DFT results

Task: estimate the PET-OMat-S (machine-learned potential) result for Al3 Ga1 N4 in P4̄3m, No. 215.
Answer: lowest ω_opt(Γ) (< 0 if imaginary) 240.2 cm⁻¹